First-principles data

| formula | system | theory | remark | harmonic vibrational frequency [1/cm] | ω$_{harm}$ (D in place of H) [1/cm] |
|---|---|---|---|---|---|
| a-SiO$_{2}$ with 4.1 surface OH sites per nm² | band of the O-H stretch of hydrogen-bonded OH bonded to Hf (one mode per cell) at the reacting site before the step O-H* + O-Hf(OH)3* → (O)2Hf(OH)2* + H2O (earlier: HfCl4 binds at O-H and loses Cl as HCl, then H2O replaces the grafted group's Cl with OH, releasing HCl (three times)), cell area 1.5 nm² | r2SCAN+rVV10 | such values missed their lab check in r2SCAN+rVV10; one small patch, and a learned potential made the glass | 3777 | 2751 |